Ta in place of one Co atom 0.2 Å below the Al/Co-terminated CoAl(110) surface was studied in BEEF-vdW on rescaled rev-vdW-DF2 geometries (remark: the same calculation in rev-vdW-DF2 missed its lab check on pure metals; reference state: run without spin, though it may be magnetic), where its energy of segregation from the corresponding site 4.1 Å deep to this site (negative if favorable) equals -1.17 eV. A missing phosphorus atom neighboring a missing indium atom in InP (charge -1, spin 1/2, about C3v symmetry, nucleus: P with 4 In at 2.53 to 2.58 Å, 2.53 Å from the atom with the most spin, mean of 3 alike) was studied in r²SCAN on HSE06 geometries (remark: this charge is never the stable one), where its ∫(ρ↑ − ρ↓) dV over the atom's Voronoi cell equals 0.035 electrons. Be on Si's site in α-quartz SiO2 [P3221] (charge -1, spin 1/2, about C1 symmetry, nucleus: Si with 4 O at 1.61 to 1.62 Å, 1.61 Å from the atom with the most spin) was studied in HSE06 hybrid DFT (remark: the isotropic part lacks core polarization), where its ²⁹Si principal hyperfine coupling constant (smallest in magnitude) equals 19.8 MHz, its intermediate-magnitude principal value of the ²⁹Si hyperfine tensor equals 20.0 MHz and its largest-magnitude principal value of the ²⁹Si hyperfine tensor equals 22.7 MHz. Within HSE06 on r²SCAN geometries, an H atom (neighbours Zn at 1.68 Å (which has 3 O), Zn at 1.69 Å (3 O); nearest O at 2.56 and 2.65 Å) at interstitial H (charge -1; as H on metal; nearest metals Zn at 1.7 Å, Zn at 1.7 Å, In at 2.5 Å, Ga at 3.0 Å and Zn at 3.2 Å) in amorphous multicomponent oxide with In, Ga and Zn cations in a mole ratio of 2:1:1 (remark: such values missed their lab check, which had only other elements; a learned potential made the glass; usually not the lowest form at this charge) is found to have a nuclear quadrupole coupling constant C_Q of ²H of 0.076 MHz and an EFG asymmetry parameter η of 0.24. Lanthanum substituting for zirconium in ordered Hf₀.₅Zr₀.₅O₂ [No. 7] (polar orthorhombic phase, Hf and Zr in alternate (001) planes, charge 0, spin 1/2, about C1 symmetry, nucleus: Zr with 7 O at 2.02 to 2.28 Å, 2.12 Å from the atom with the most spin) was studied in r²SCAN on HSE06 geometries (remark: a lower, rearranged state exists; the isotropic part lacks core polarization; in a test radical the isotropic part was over 25% off the all-electron value), where its b(⁹¹Zr) (axial hf coupling, A∥ = a + 2b) equals -0.84 MHz. The reaction MoCl5 → MoCl4* + Cl* at a full inhibitor layer of diethyl sulfide (bound by Et2S → C2H5S* + C2H5*; 2.7 per nm²), less one molecule per cell, on bare tungsten(110) (surface cell area 1.48 nm², p = 10 Pa) was studied in transition-state theory on optB88-vdW//r²SCAN+rVV10 (remark: not checked against measurements; no saddle was found; the inhibitors move aside, over an unknown barrier; the products lie above the transition state; with estimated vibrations), where its lg(rf / s⁻¹) per site, reverse reaction excluded, T = 400 °C equals 4.1. Within r2SCAN meta-GGA, the hcp Ru(0001) / Ir2Si-terminated MnP-type IrSi(101) junction (listed from the bottom up, matched at 12:3 surface cells, strained by up to 2.1%, close-packed rows parallel) (remark: an idealized interface) is found to have an interplanar distance across the Ru/IrSi interface (Ru lower, IrSi upper) of 2.38 Å, a minimum Ru–Si distance across the lower Ru/upper IrSi interface of 2.45 Å and a minimum Ru–Ir distance across the lower Ru/upper IrSi interface of 2.48 Å. A missing hafnium atom in polar orthorhombic HfO₂ [No. 29] (charge -1, spin 1/2, about C1 symmetry, nucleus: Hf with 7 O at 2.05 to 2.31 Å, 4.16 Å from the atom with the most spin) was studied in HSE06 hybrid DFT (remark: the state is in doubt; the electron may be partly the host's own; the isotropic part lacks core polarization), where its Hf-177 isotropic HFCC equals 0.88 MHz and its ¹⁷⁷Hf dipolar HFC A_dip (A∥ = A_iso + 2A_dip) equals 0.17 MHz. An ordered alloy with Fe on 1 of 8 Ga sites in GaN [P63mc] (wurtzite structure, neutral Ga7FeN8 cell of symmetry P3m1, in tension along [0001], other stresses relaxed) was studied in r2SCAN meta-GGA (remark: not checked against measurements; earlier instabilities weren't tested), where its theoretical tensile strength, taken at the first true-stress peak equals 34.1 GPa, its engineering strain corresponding to the ideal tensile strength equals 13.9 % and its ideal tensile strength change (σ_alloy − σ_host)/σ_host equals -1.3 %. The stacking fault on the (110) plane of WSi₂ [No. 139] (fault vector 1/4[11̄1], 2% in-plane biaxial compressive strain) was studied in LDA on r²SCAN geometries (remark: the same calculation in r2SCAN missed its lab check), where its fault energy per unit area equals 536 mJ/m². Within detailed balance with unit sticking on rev-vdW-DF2, Al/Ni-terminated NiAl(110) with adsorbed CH₃CH₂CH₂CH₃ (remark: this method missed its lab check on binding energies) is found to have a desorption rate constant at 200 °C, log10(k/s⁻¹) of 12.1, a desorption rate constant at 300 °C, log10(k/s⁻¹) of 12.6 and a desorption rate constant at 400 °C, log10(k/s⁻¹) of 12.9. A surface Co atom (bonded to 9 Co, and to C of the adsorbate; level with the adsorbate-free surface's top heavy atom; one of 3 alike) beside the adsorbed product of the step SiMe3* → SiMe2* + Me* (earlier: SiMe3(NMe2) dissociates at its bond to NMe2) on clean (0001) surface of cobalt (at a coverage of 1.19/nm²) was studied in r²SCAN ΔSCF on r²SCAN+rVV10 geometries (remark: its lab check passed, but had no case like this; its calibration, in a metal, may not carry over; the product may have lower forms; about the mean of a spin-split line), where its Fermi-referenced Co 2p3/2 XPS binding energy calibrated to a single measured peak equals 778.34 eV. Within RPBE, nickel substituting for niobium in Al₃Nb [No. 139] (Al3Ti-type structure) (remark: not checked against measurements) is found to have a formation energy above that of the most favorable Ni site, at the Al-rich extreme where the formation energy of a native defect falls to zero of 0.00 eV, a formation energy above that of the most favorable Ni site, at the Nb-rich extreme where the formation energy of a native defect falls to zero of 2.25 eV and a formation energy relative to the most stable Ni site, at the midpoint of the chemical potential range of 0.34 eV. Si–Si bond rupture in aqueous medium with F⁻ as the etching species (silicon represented by the cluster SiF₃–SiH₃) (3 additional explicit H₂O, etchant at 1 mol L⁻¹, associative reaction path) was studied in ωB97M-V/C-PCM//B3LYP-D4 (remark: this method missed its lab check; the change with temperature is unreliable), where its log10 of the Eyring rate constant per bond (s⁻¹) at 80 °C and 1 M etchant equals 2.0. An In atom (bonded to 5 O and 1 H; to 5 O without the defect; 1.95 Å from the defect) at interstitial H (charge -1; as H on metal; nearest metals Zn at 1.7 Å, In at 2.0 Å, Ga at 2.5 Å, Zn at 3.0 Å and In at 3.1 Å) in amorphous multicomponent oxide with In, Ga and Zn cations in a mole ratio of 4:2:3 was studied in r2SCAN meta-GGA (remark: such values missed their lab check, which had only other elements; a learned potential made the glass; usually not the lowest form at this charge; includes a lasting rearrangement of the glass), where its ¹¹⁵In C_Q equals 280 MHz and its EFG asymmetry parameter η equals 0.52. Within RPBE, an O vacancy near the interface of HfO₂ on SiO₂ on Si(001) (0.3 Å into the Si from interface 1, the upper (001) face of Si against SiO2, total charge 0, reaction: among the atoms of Si-Si + HCl, a step that breaks Si-Si, Hf-Cl and O-H and forms Si-H, Si-Cl and Si-H) (remark: one path at one site in one model; a more direct path may be much lower; an end point may not be fully relaxed; more than one step, with one saddle converged; the path dips below its end; not checked against measurements) is found to have a reverse activation energy of 0.68 eV. O interstitial in 2:3:1 (In:Ga:Zn) amorphous In-Ga-Zn oxide (site where the 0 charge state forms a peroxide anion, each O coordinated to two Ga, at 1.93 and 1.96 Å for one O and 2.00 and 2.07 Å for the other) was studied in r2SCAN meta-GGA (remark: a learned potential made the glass; not checked against measurements, and a related check on crystals missed; a single hole may be bound too weakly; one site in one model; includes a lasting rearrangement of the glass), where its effective correlation energy U equals -0.67 eV. Within rev-vdW-DF2 on r²SCAN+rVV10 geometries, single Sn atom on freestanding 1H-WS₂ monolayer with two adjacent S column vacancies (four S atoms missing) (remark: the same calculation in r2SCAN+rVV10 missed its lab check) is found to have an ETS (through-sheet penetration, free atom = 0) of 0.22 eV and a transition-state energy for passing through the sheet, relative to an adatom on the pristine sheet of 1.25 eV. a free pair of neutral beryllium and strontium atoms (lowest state found, a positive value means Sr is the positive end of the dipole) was studied in scalar-relativistic r²SCAN, where its μ(R = 0.35 Å) equals -0.49 D, its μ(R = 0.4 Å) equals -0.59 D, its μ(R = 0.45 Å) equals -0.49 D, its μ(R = 0.5 Å) equals -0.33 D, its μ(R = 0.6 Å) equals -0.04 D and its μ(R = 0.7 Å) equals 3.05 D. the gas-phase dissociation IrMeCl3 → IrMeCl2 + Cl was studied in PBE0-D3(BJ)//ωB97X-D3(BJ) (remark: not checked against measurements), where its bond dissociation energy (BDE) at 0 K equals 2.45 eV. La–Sc co-doped polar o-phase HfO₂ (Pca2_1) with La on 3.12% and Sc on 3.12% of cation sites, compensated by vacancies on 1.56% of O sites (fully relaxed, single Hf₃₀LaScO₆₃ SQS) was studied in HSE06 hybrid DFT (remark: not checked against measurements), where its B_VRH equals 208 GPa and its polycrystalline shear modulus in the Hill approximation equals 110 GPa. Within r2SCAN meta-GGA, beryllium substituting for zirconium in ZrO₂ [No. 29] is found to have a Bader charge of the Be atom in charge state 0 of 1.77 e and a Bader charge of the Be atom in charge state -2 of 1.76 e. Within harmonic transition-state theory on optB88-vdW//rev-vdW-DF2, SiHN(CH₃)₂(a) → SiN(CH₃)₂(a) + H(a) on the Si-terminated (101̄2) face of TaSi₂ (remark: the same calculation in rev-vdW-DF2 missed its lab check on barriers) is found to have a log₁₀ of the forward rate constant kf (s⁻¹) at 200 °C of 12.5, a log₁₀ of the forward rate constant kf (s⁻¹) at 300 °C of 12.8, a log₁₀ of the forward rate constant kf (s⁻¹) at 400 °C of 13.0 and a log₁₀(k_−1/s⁻¹), reverse step, per site with θ = 1 for each reacting adsorbate, T = 300 °C of 10.6. Within rev-vdW-DF2, the reaction SiCl2* → SiCl* + Cl* on Sc/Si-terminated ScSi(010) (axes c < a < b) (remark: this method missed its lab check; the barrier may be far too high, as the path may not begin at the reactant's lowest pose; only an estimate, as no saddle converged) is found to have an activation energy from the adsorbed reactant of 0.65 eV and an apparent activation energy relative to the gas-phase reactant of -2.59 eV. Within ωB97X-D3(BJ), gaseous Zr(NH2)(NMe2)2 (name: amidobis(dimethylamido)zirconium) is found to have a zero-point energy correction of 5.109 eV. the reaction MoOF₃(g) + e⁻ → MoF₃⁻(g) + O(g) was studied in r²SCAN-D4//ωB97X-D3(BJ) (remark: not checked against measurements; a ground state's spin is unsure), where its thermochemical threshold Eth(0 K) equals 5.09 eV. the gas-phase dissociative electron attachment e⁻ + CoF(CO)2 → Co(CO)2⁻ + F was studied in B2GP-PLYP-D3(BJ)//ωB97X-D3(BJ) (remark: not checked against measurements; spin-contaminated; a ground state's spin is unsure), where its thermochemical threshold Eth(0 K) equals 4.01 eV. Within rev-vdW-DF2//r²SCAN+rVV10, the reaction [C5H7O2]* + Hf(OiPr)4 → OiPr* + [C5H7O2]Hf(OiPr)3 (Hf(OiPr)4 = tetraisopropoxohafnium) at a full inhibitor layer of acetylacetone (enol) (bound by Hacac + NH2* → C5H7O2* + NH3; 3.4 per nm²) on amorphous Si₃N₄ film surface with NH₂ and NH site densities of 4.3 and 4.3 nm⁻², respectively (1.16 nm² supercell) (remark: not checked against measurements; crowded by its periodic images; from a constrained structure, not a true saddle; its edge-sharing tetrahedra may be unusually reactive; one patch of a glass that a learned potential made; the slab has a lower form) is found to have an ETS − EIS, with the adsorbed state as initial state (IS) of 5.71 eV. Within r²SCAN+rVV10, wurtzite Al₀.₇₅Sc₀.₂₅N co-doped with Ca (4.17% of cation sites) and Si (4.17% of cation sites) (fully relaxed, single Al₃₂Sc₁₂Si₂Ca₂N₄₈ SQS) is found to have a mean in-plane Born effective charge of Ca (plane normal to c) of 2.17 e, a mean Z*∥(Ca), parallel to c of 2.12 e, a mean in-plane Born effective charge of N (plane normal to c) of -2.72 e and a mean Z*∥(N), parallel to c of -2.86 e. Within r²SCAN molecular dynamics, a knocked-on arsenic atom in GaAs [No. 216] (144-atom simulation box at 0 K, one trajectory at recoil energy 22.6 eV, 4 bonded Ga neighbours, knock-on along [-0.2 -1 -0.57] at 29° to the direction towards one of them, Ga atom 2.1 Å forward along the recoil axis and 1.2 Å off it) is found to have a PE at 5.76 fs, referenced to the perfect lattice of 1.29 eV, a PE at 8.83 fs, referenced to the perfect lattice of 3.21 eV, a PE at 12.08 fs, referenced to the perfect lattice of 5.95 eV, a PE at 17.65 fs, referenced to the perfect lattice of 8.37 eV, a PE at 26.4 fs, referenced to the perfect lattice of 5.70 eV and a PE at 40.6 fs, referenced to the perfect lattice of 8.37 eV. Within HSE06 on r²SCAN+rVV10 geometries, zinc blende AlN with Zn on 8.33% of the cation sites and Ti on 8.33% of the cation sites (stress-free, one quasi-random Al40Zn4Ti4N48 cell) (remark: this method missed its lab check) is found to have a theoretical band-gap energy (counting any defect levels) of 2.8 eV. Within harmonic transition-state theory on rev-vdW-DF2, the reaction Al(C2H5)(Cp)* → Al(Cp)* + C2H5* on Al/Rh-terminated RhAl(110) (remark: this method missed its lab check on barriers) is found to have a log₁₀ of the forward rate constant kf (s⁻¹) at 200 °C of 1.9, a log₁₀ of the forward rate constant kf (s⁻¹) at 300 °C of 4.0, a log₁₀ of the forward rate constant kf (s⁻¹) at 400 °C of 5.5 and a log₁₀(k_−1/s⁻¹), reverse step, per site with θ = 1 for each reacting adsorbate, T = 300 °C of 4.9.